Simulation summary

According to DFT (r2SCAN), a cubic MgSi$_{23}$(110) slab (Pm$\bar{3}$n, No. 223) has a surface energy per unit area of 1.16 J/m².